| Crystal | Case | Functional | Remark | net atomic charge on the attacked Sn (Bader) [e] | Partial charge (Bader) on the leaving O [e] | net atomic charge of the molecule's O from Bader analysis [e] | Bader effective charge of the H atom that undergoes transfer [e] |
|---|---|---|---|---|---|---|---|
| ZnSnO3 (amorphous) | reaction Sn-O + H2O → Sn-OH + H-O of one molecule with one Sn-O bond, at one 2.02 Å bond picked for a low transition state, with the attacked Sn bonded to 5 O, and the leaving O to 1 Zn and 2 Sn at angles of 117° and 141° to the bond, with the molecule beside it, before it reacts | r2SCAN+rVV10 | a learned potential made the glass; other bonds change too | 2.53 | -1.31 | -1.31 | 0.64 |